HfTiSiGe [Pm, No. 6] by PBE (remark: doubtful: it includes the strain energy of another functional's geometry) => heat of formation -0.6 eV/atom
Co-Pt-Al compound CoPtAl2 [P4/mmm, No. 123] by PBE => heat of formation -0.8 eV/atom
HfZrSi2O8 [P-4m2, No. 115] by PBE => heat of formation -2.6 eV/atom
B4N3As [P-6m2] by RPBE+D3 => heat of formation 0.3 eV/atom
platinum palladium nickel germanide (PtPdNi2Ge4) [Pm, No. 6] by PBE (remark: doubtful: it includes the strain energy of another functional's geometry) => heat of formation -0.3 eV/atom
Ta-W-Mo compound TaWMo [I4mm, No. 107] by SCAN (remark: doubtful: it includes the strain energy of another functional's geometry) => heat of formation -0.2 eV/atom
Ni-Sn compound Ni2Sn [P63/mmc, No. 194] by PET-OMat-S (machine-learned potential) => heat of formation -0.2 eV/atom
ordered GaP0.8As0.2 [Imm2, No. 44] by optB88-vdW (remark: doubtful: it includes the strain energy of another functional's geometry) => heat of formation -0.4 eV/atom
AlGe2TaO6 [Fm-3m, No. 225] by PBE (remark: doubtful: it includes the strain energy of another functional's geometry) => heat of formation -2.0 eV/atom
magnesium zinc cadmium telluride (MgZn4CdTe6) [C2, No. 5] by MACE-MPA-0 (machine-learned potential) => heat of formation -0.6 eV/atom
AuGaO2 [P3m1] by PBE (remark: doubtful: it includes the strain energy of another functional's geometry) => heat of formation -0.6 eV/atom
SnReS4 [P-6m2] by PBE+D3(BJ) => heat of formation -0.3 eV/atom